{"formula": "corundum-type In₂O₃", "xc": "vdW-DF3-opt2", "remark": "doubtful", "hole effective mass (harmonic mean over directions) [m_e]": 1.652}
{"formula": "triclinic Cs₂H₂SSe", "sg": "P-1", "case": "at 1.5 GPa", "xc": "MGGAC", "hole effective mass (harmonic mean over directions) [m_e]": 0.987}
{"formula": "tetragonal OCl₂", "sg": "I4₁/amd", "case": "at 0.5 GPa", "xc": "EV93", "remark": "doubtful", "hole effective mass (harmonic mean over directions) [m_e]": 4.494}
{"formula": "cubic Xe", "sg": "Im-3m", "case": "applied [001]–[110] shear of +2.4%", "xc": "r2SCAN+D3(BJ)", "remark": "doubtful", "hole effective mass (harmonic mean over directions) [m_e]": 1.621}
{"formula": "monoclinic RbLiH₂Br₂Cl₂", "sg": "C2", "case": "under uniaxial strain of -1.2% in the [010] direction", "xc": "LDA", "hole effective mass (harmonic mean over directions) [m_e]": 2.232}
{"formula": "Ga4TeSe3", "sg": "Cm", "xc": "r2SCAN+D3(BJ)", "hole effective mass (harmonic mean over directions) [m_e]": 0.313, "energy per atom referenced to the Pm atomic arrangement [meV/atom]": -2.862}
{"formula": "monoclinic SrZrTi₂O₇", "sg": "C2", "xc": "HSE06", "remark": "doubtful", "hole effective mass (harmonic mean over directions) [m_e]": 3.330}
{"formula": "triclinic Os₂Sb₂TeS", "sg": "P-1", "case": "under uniaxial strain of -3.6% in the [010] direction", "xc": "BLYP", "hole effective mass (harmonic mean over directions) [m_e]": 0.655}
{"formula": "spinel ZnGa₂O₄", "case": "under uniaxial strain of +1.6% in the [001] direction", "xc": "PBEsol", "remark": "doubtful", "hole effective mass (harmonic mean over directions) [m_e]": 1.611}
{"formula": "monoclinic AgBiTe", "sg": "C2/c", "xc": "r2SCAN+SOC", "hole effective mass (harmonic mean over directions) [m_e]": 0.617}
{"formula": "hexagonal Zn₄ScAlO₇", "sg": "P6₃/mmc", "xc": "LDA", "hole effective mass (harmonic mean over directions) [m_e]": 1.234}
{"formula": "orthorhombic GeH₃Cl", "sg": "Cmc2₁", "case": "at 4 GPa", "xc": "r2SCAN+D3(BJ)", "remark": "doubtful", "hole effective mass (harmonic mean over directions) [m_e]": 0.961}
{"formula": "1T-HfS₂", "case": "under uniaxial strain of +2% in the [0001] direction", "xc": "vdW-DF-C09", "hole effective mass (harmonic mean over directions) [m_e]": 0.696, "elastic strain energy [meV/atom]": 1.153, "tension-positive uniaxial stress [GPa]": 0.801}
{"formula": "monoclinic Sn₃Si₃N₈", "sg": "C2", "case": "under uniaxial strain of +1% in the [001] direction", "xc": "r2SCAN", "remark": "doubtful", "hole effective mass (harmonic mean over directions) [m_e]": 1.545}
{"formula": "K2ZrTiO6", "sg": "Cm", "case": "+1.6% uniaxial strain along [100], other dimensions held", "xc": "PBEsol", "remark": "doubtful", "hole effective mass (harmonic mean over directions) [m_e]": 4.104}
{"formula": "hexagonal N", "sg": "P6₃/mmc", "case": "+1% (0001) biaxial strain", "xc": "LDA", "hole effective mass (harmonic mean over directions) [m_e]": 2.430, "elastic strain energy [meV/atom]": -0.069, "mean in-plane stress (negative in compression) [GPa]": 0.060}
{"formula": "orthorhombic Cs₂AuP", "sg": "Cmcm", "xc": "MS2", "hole effective mass (harmonic mean over directions) [m_e]": 0.885}
{"formula": "tetragonal KRb₃Li₄Te₄", "sg": "I4mm", "xc": "N12", "remark": "doubtful", "hole effective mass (harmonic mean over directions) [m_e]": 0.822}
{"formula": "tetragonal MgC₂", "sg": "P4₂/mnm", "case": "-1.5% (100) biaxial strain", "xc": "HLE17", "hole effective mass (harmonic mean over directions) [m_e]": 2.640}
{"formula": "Mg2SnO4", "sg": "C2/m", "case": "+1.5% uniaxial strain along [100]", "xc": "PBEsol", "hole effective mass (harmonic mean over directions) [m_e]": 2.452, "elastic strain energy [meV/atom]": 1.195, "tension-positive uniaxial stress [GPa]": 2.448}
{"formula": "SnS2O8", "sg": "C2/m", "case": "at 3 GPa", "xc": "r2SCAN+rVV10", "remark": "doubtful", "hole effective mass (harmonic mean over directions) [m_e]": 4.022}
{"formula": "orthorhombic Pb₂ZnHgTe₄", "sg": "Cmmm", "xc": "r2SCAN", "remark": "doubtful: the gap is so narrow that the bands may be inverted", "hole effective mass (harmonic mean over directions) [m_e]": 0.150}
{"formula": "monoclinic BaSrBi₄O₁₂", "sg": "C2/m", "case": "-1.6% (001) biaxial strain", "xc": "optPBE-vdW", "remark": "doubtful", "hole effective mass (harmonic mean over directions) [m_e]": 4.141}
{"formula": "monoclinic C₁₀H₈N₂S₂", "sg": "P2₁/c", "case": "at 6 GPa", "xc": "MGGAC", "hole effective mass (harmonic mean over directions) [m_e]": 1.177}